Compound & System & Theory & Remark & Result \\
\hline
B1 MgO & Mg-site Tc, charge +1, spin 1, about D4h symmetry, nucleus: O with 1 Tc at 2.12 Å and 5 Mg at 2.12 Å, 2.12 Å from the atom with the most spin, mean of 4 alike & DD-PBE0 on HSE06 geometries & - & ¹⁷O isotropic hyperfine coupling constant -0.19 MHz; anisotropic ¹⁷O hyperfine coupling constant b (A∥ = a + 2b) -3.07 MHz; quadrupolar coupling constant χ of oxygen-17 -2.84 MHz; site spin magnetisation (Voronoi-cell integration) 0.032 electrons \\
intermediate in the gas-phase ligand metathesis Rh(CH$_3$)$_3$F$_3$ + Al(CH$_3$)$_3$ → Rh(CH$_3$)$_4$F$_2$ + Al(CH$_3$)$_2$F & doublet, whose only reacting bonds are the old Rh-F and the new Al-F & r2SCAN-D4//ωB97X-D3(BJ) & not checked against measurements; a species has a lower, rearranged form & ΔH(298 K) relative to separated reactants -288.0 kJ/mol \\
decomposition of SiH$_3$Cl* to SiH$_2$Cl* + H* over Ni/Si-terminated NiSi(111) in the presence of coadsorbed PF$_3$ (2.6 nm⁻²) & in-plane cell area 1.16 nm² & harmonic transition-state theory on optB88-vdW//rev-vdW-DF2 & the same calculation in rev-vdW-DF2 missed its lab check on clean surfaces' barriers; an adsorbed state may be short-lived & log10 of the forward rate constant in s⁻¹ at 200 °C 6.7; log10 of the forward rate constant in s⁻¹ at 300 °C 7.6; log10 of the forward rate constant in s⁻¹ at 400 °C 8.3 \\
rocksalt-structured AlN with 12.5% of its cation sites taken by Mg and 12.5% by Ge & fully relaxed Al$_{36}$Mg$_6$Ge$_6$N$_{48}$ supercell, one special quasi-random structure & r2SCAN meta-GGA & the same calculation in r2SCAN+rVV10 missed its lab check & relative energy (wurtzite phase = 0) 360.5 meV per formula unit \\
α-cristobalite SiO2(101) with 4.9 single silanols per nm² & band of the antisymmetric Si-O stretch of O bonded to two Si (one mode per cell) at the reacting site after the step O-H* + SiMe3(OEt) → O-SiMe2(OEt)* + CH4, 1.6 nm² cell & rev-vdW-DF2 & such values missed their lab check in r2SCAN+rVV10; the product may have lower forms & harmonic vibrational wavenumber ν̃ 1153 cm⁻¹ \\
amorphous indium-zinc oxide (5:1 In:Zn) & mean spectrum of 8 random O atoms, sample 4, generated by quenching, no defect introduced, smeared by 1 eV, energy axis anchored to the peak position measured for ZnO & LAK with a full core hole on r2SCAN geometries & such values missed their lab check; a learned potential made the glass & O K-edge absorption onset at a cross section of 0.25 Mb 531.35 eV; E$_{centroid}$ (O K-edge XAS, 528–548 eV) 538.14 eV; 1st peak energy in O K-XANES (of 2 peaks) 533.3 eV; energy of the 2nd of 2 maxima in the oxygen K-edge X-ray absorption spectrum 537.4 eV \\
dissociation of adsorbed AlH(dmap) into adsorbed AlH and adsorbed dmap on Ni(111) & dmap: 1-dimethylamino-2-propoxide & harmonic transition-state theory on RPBE//rev-vdW-DF2 & DFT didn't follow the whole path & log10 of the forward rate constant in s⁻¹ at 200 °C 10.4; log10 of the forward rate constant in s⁻¹ at 300 °C 10.9; log10 of the forward rate constant in s⁻¹ at 400 °C 11.2; log10 of the backward rate constant in site⁻¹ s⁻¹ at 300 °C and unit coverages 10.3 \\
(0001) surface of titanium carrying 3.4 Br per nm² on the terrace & etch step *TiBr3 + *Br → TiBr4(g) (the Ti is an adatom, and takes Br from the terrace), surface area of 1.19 nm² per cell & rev-vdW-DF2//r2SCAN+rVV10 & not checked against measurements; its electronic state is in doubt; r2SCAN+rVV10's magnetism here may be an artefact; the initial surface has a lower form & E$_{rxn}$ to the isolated products 5.78 eV; ΔE$_{rxn}$ (to adsorbed products) 0.04 eV \\